r2SCAN run on InGaZnO4 (amorphous, low density, 4.75 g/cm³), O atom (bonded to 1 In and 3 Zn; 3.11 Å from the defect) at an O vacancy holding two H (charge +2; as one H on metal and a hydroxyl; the missing O was bonded to 1 Ga and 2 Zn; nearest metals Ga at 1.8 Å, Zn at 2.5 Å, Zn at 2.8 Å, In at 3.1 Å and Ga at 3.7 Å) (remark: not checked against measurements; a learned potential made the glass; without the cell's charged background, about 0.2 eV higher per unit of positive charge; with the core hole its sign may differ) finished: initial-state O 1s binding-energy shift (relative to its element's mean in the defect-free film) = 0.67 eV, initial-state O 1s binding-energy shift (relative to the same atom without the defect) = 0.64 eV